Computed values

Compound & Space group & System & Theory & ΔEf [eV/atom] & experiment \\
\hline
RbBaBr3 & Pnma, #62 & - & DFT (r2SCAN) & -2.3 & - \\
RuP4 & C2/c, #15 & - & DFT (r2SCAN) & -0.5 & - \\
CsTl4Cl5 & Cmmm, #65 & - & DFT (PBE) & -1.2 & - \\
ScReSi & P-62m, #189 & - & DFT (r2SCAN) & -0.6 & - \\
Ti3V2F15 & P2/m, #10 & - & r2SCAN+U & -3.5 & - \\
Hf3Nb2Os4Pd & P4/mmm, #123 & - & DFT (r2SCAN) & -0.5 & - \\
ZrPdAl & P-62m & - & DFT (r2SCAN) & -0.8 & - \\
Hg2WO4 & P2/c, #13 & - & r2SCAN+rVV10 & -1.4 & Hg2WO4 (phase not stated): formation enthalpy -1.42 eV/atom (298 K) \\
AgSbSe2F6 & C2/c, #15 & - & DFT (r2SCAN) & -1.8 & - \\
Cs2Ti2As2O & C2/m & - & DFT (r2SCAN) & -1.3 & - \\
Cs2BaSrI6 & C2/m & - & r2SCAN+rVV10 & -1.9 & - \\
WNBr3 & Cmc21, #36 & - & r2SCAN+rVV10 & -0.5 & - \\
Ca5Mg4In & P4/m, #83 & - & DFT (r2SCAN) & -0.2 & - \\
CsAsF6 & R-3, #148 & - & PBE0 & -2.6 & - \\
Lu4BiO4I & P2/m, #10 & - & optB86b-vdW & -2.7 & - \\
MoCrBH & P4/mbm, #127 & spin-restricted & DFT (r2SCAN) & -0.1 & - \\
La2Pt & I4/mcm & no spin & DFT (r2SCAN) & -0.8 & - \\
RbPbF3 & P213, #198 & - & DFT (r2SCAN) & -2.7 & - \\
LuTaTc2 & Fm-3m & - & DFT (r2SCAN) & -0.2 & - \\
Li2SrMgF6 & R3, #146 & - & hybrid DFT (HSE06) & -3.5 & - \\
CaBiO2Cl & P21/m, #11 & - & r2SCAN+rVV10 & -2.3 & - \\
LiScS2 & R-3m & - & DFT (r2SCAN) & -2.0 & - \\
Li7Rh & P21/m, #11 & - & DFT (r2SCAN) & 0.0 & - \\
Co2UO6 & P-31m, #162 & - & r2SCAN+U & -2.0 & - \\
NaCl-type CuH & - & - & r2SCAN+rVV10 & 0.2 & CuH (P63mc): formation enthalpy 5.1 kcal/mol, or 0.111 eV/atom (298 K) \\
rhombohedral CrBr3 & - & - & r2SCAN+rVV10 & -1.1 & formation enthalpy -1.121 eV/atom (298.15 K) \\
NaCaVO4 & Cmcm & - & DFT (r2SCAN) & -2.8 & - \\
Na2Mn3S4 & Ibam, #72 & - & r2SCAN+rVV10 & -1.1 & - \\
Lu3SeSF5 & R3m, #160 & - & r2SCAN+rVV10 & -3.7 & - \\
A15 Zr3Sn & - & - & DFT (PBEsol) & -0.4 & - \\
RbYbBr3 & Pnma, #62 & - & DFT (r2SCAN) & -2.1 & - \\
SrCuScSe3 & Cmcm, #63 & - & HSEsol & -1.7 & - \\